Computed values

reaction RhCp(CO)2* + O* → Rh(cyclo[CCHCHCHCH])(CO)2* + OH* on Rh(111) precovered with 5.1 O per nm², periodic surface cell of 1.57 square nanometres; rev-vdW-DF2; C-H bond length in the transition state (breaking bond) 1.48 Å; H–O distance in the transition state, forming bond 1.12 Å; modulus of the imaginary harmonic frequency of the transition structure on a rigid slab 896 1/cm; net QTAIM charge on the adsorbate in the transition state -0.64 e; change in forward activation energy on including zero-point energy -0.18 eV
formation of Mo(CH3NCH2)(N(CH3)2)3* and H* from Mo(N(CH3)2)4* on the (110) surface of Mo with O preadsorbed at an areal density of 11.4 nm⁻², periodic surface cell of 1.75 square nanometres; rev-vdW-DF2 (remark: the layer has a lower arrangement that the search missed); C-H bond length in the transition state (breaking bond) 1.56 Å; modulus of the imaginary harmonic frequency of the transition structure on a rigid slab 887 1/cm; net QTAIM charge on the adsorbate in the transition state 0.90 e; change in forward activation energy on including zero-point energy -0.14 eV
CH2CH2CH2C(ads) → CHCH2CH2C(ads) + H(ads) on the Ru(0001) surface; rev-vdW-DF2; C-H bond length in the transition state (breaking bond) 1.58 Å; modulus of the imaginary harmonic frequency of the transition structure on a rigid slab 775 1/cm; net QTAIM charge on the adsorbate in the transition state -0.74 e; change in forward activation energy on including zero-point energy -0.15 eV
CH2 + O → CH + OH reaction with all species adsorbed on Ir(111); rev-vdW-DF2; C-H bond length in the transition state (breaking bond) 1.25 Å; H–O distance in the transition state, forming bond 1.43 Å; modulus of the imaginary harmonic frequency of the transition structure on a rigid slab 1057 1/cm; net QTAIM charge on the adsorbate in the transition state -0.79 e; change in forward activation energy on including zero-point energy -0.15 eV
CH2(ads) → CH(ads) + H(ads) on IrAl(110) with mixed Al/Ir termination; rev-vdW-DF2; C-H bond length in the transition state (breaking bond) 1.48 Å; modulus of the imaginary harmonic frequency of the transition structure on a rigid slab 620 1/cm; net QTAIM charge on the adsorbate in the transition state -0.85 e; change in forward activation energy on including zero-point energy -0.12 eV